First-principles data

crystal & system & theory & remark & result \\
\hline
reaction of Ga(CH3)3 with CH3OH to form Ga(CH3O)(CH3)2 and CH4 in the gas phase & - & r2SCAN-D4//ωB97X-D3(BJ) & - & ΔH of reaction at 298 K -95.3 kJ mol⁻¹ \\
amorphous Si3N4 with 4.3 NH2 and 4.3 NH per nm² & WF6 adsorbed on a full inhibitor layer of acetylacetone (enol) (bound by Hacac + NH2* → C5H7O2* + NH3; 3.4 per nm²), less one molecule per cell,, 1.16 nm² cell & transition-state theory on HSE06-D3(BJ)//r2SCAN+rVV10 & not checked against measurements; one patch of a glass that a learned potential made; the slab has a lower form; with estimated vibrations & decadic logarithm of the molecular desorption rate constant in s⁻¹ at 250 °C 12.8 \\